First-principles data

Crystal & Space group & Case & Method & Work function φ [eV] \\
\hline
B20 PtAl & P213 & (001) surface, 9.8 Å film & DFT (PBEsol) & 4.60 \\
NbWMoS$_{6}$ (niobium tungsten molybdenum sulfide) & Cm, No. 8 & 2D slab, 1-layer & PBE+D3(BJ) & 5.84 \\